1. Al3Ta(110) slab with Al termination and an adsorbed layer of Al atoms, A = 1.4 nm²: rev-vdW-DF2 (remark: lies above a mixture of thinner and denser layers in rev-vdW-DF2) layer-averaged Bader charge of the adsorbates at a surface density of 15.1 nm⁻² 0.03 e